formula & symmetry & system & theory & result \\
\hline
tin titanium niobium sulfide SnTiNb$_{2}$S$_{8}$ & Cm & free-standing 2D crystal, 1-layer slab & rVV10 & density of states within about 0.2 eV of the Fermi level 0.453 states/eV per atom \\
Sc-Fe-Al compound ScFeAl$_{2}$ & P4/mmm & - & DFT (LDA) & density of states within about 0.2 eV of the Fermi level 1.066 states/eV per atom; mean Fermi velocity 2.495 10⁵ m/s; largest spin moment on one atom 0.028 μB \\